Simulation summary

Compound; Symmetry; Theory; E_f [eV atom⁻¹]
triclinic NaPb2PdF11; P1, triclinic; DFT-r2SCAN; -2.10
HfTaC2; R-3m; DFT-PBEsol; -0.88